{"formula": "Zr8C5", "sg": "R-3m, #166", "xc": "r2SCAN", "reflectance (450 nm) [%]": 37, "reflectance (550 nm) [%]": 40, "reflectance (633 nm) [%]": 45, "reflectance (650 nm) [%]": 46}